bare Ru(0001) versus methylated amorphous SiO$_2$ (a model of SiOCH), with 2.8 Si-CH$_3$ and 1.4 OH per nm², initial uptake of bis(acetylacetonato)dicarbonylruthenium with no inhibitor, precursor pressure at the surface 10 Pa by transition-state theory on optB88-vdW//r2SCAN+rVV10 (no better than guessing on published processes) (remark: r2SCAN+rVV10 missed its lab check on sticking probabilities; first steps on ideal surfaces, not a film's selectivity; one patch of a glass that a learned potential made; the limits are for a further step that takes 1 s or no time; the slab may have a lower form; this approach missed its lab check on selectivity; uptake on Ru(0001) may be too high) -> minimum log10 ratio of the uptake rate on Ru(0001) to that on SiOCH at 150 °C 6.4, maximum log10 ratio of uptake rates, Ru(0001) over SiOCH, at 150 °C (upper bound) 9.2